AMSET (on r2SCAN's bands) predicts that TlSbO3 (space group P6322) has an electron drift mobility in the photodiode of 4.4 cm² V⁻¹ s⁻¹ and a hole mobility in the photodiode of 12.0 cm² V⁻¹ s⁻¹. AMSET (on HSE06's bands) predicts that tetragonal ordered InAs0.5P0.5 (space group P-4m2) (wavelength: 850, thickness: 1500, diameter: 30, bias: 3, gap: HSE06, bands: hse06) has an electron drift mobility in the photodiode of 4903.6 cm² V⁻¹ s⁻¹ and a hole mobility in the photodiode of 191.8 cm² V⁻¹ s⁻¹.